Formula, Case, Method, Remark, Result
one extra H2O molecule (intact or dissociated into two OH groups) in low-density a-InGaZnO4 (4.75 g/cm³), "at a site beside a void where it rests at charge 0 as two hydroxyls, with O bonded to Zn at 2.08 Å, In at 2.22 Å, Zn at 2.23 Å, and O bonded to Zn at 2.01 Å, In at 2.36 Å, In at 2.37 Å", HSE06 hybrid DFT, "a learned potential made the glass; not checked against measurements, and a related check on crystals missed; one site in one model", ΔE(molecule → 2 OH) -0.47 eV
amorphous SiO2 with 4.1 F per nm², "reaction F* + HfCp(NMe2)3 → NMe2* + Hf(C5H5)F(NMe2)2 (HfCp(NMe2)3 = (cyclopentadienyl)tris(dimethylamido)hafnium), 1.45 nm² cell", rev-vdW-DF2//r²SCAN+rVV10, r2SCAN+rVV10 missed its lab check on barriers; a higher saddle may lie on the way; a lower path may exist; one patch of a glass that a learned potential made; the slab has a lower form, activation energy from the adsorbed state -0.04 eV; transition-state energy relative to the separated reactants -0.72 eV; largest barrier from any local minimum along the path 0.09 eV